Calculated properties

defect chalcopyrite ZnGa2Se4 (I-4) by HSEsol => magnetic moment per atom 0.00 μB per atom
SrSbF5 (Pbcm) by DFT-r2SCAN => crystal density 4.67 g/cm³, energy relative to competing phases -32 meV per atom, cohesive energy per atom 4.52 eV per atom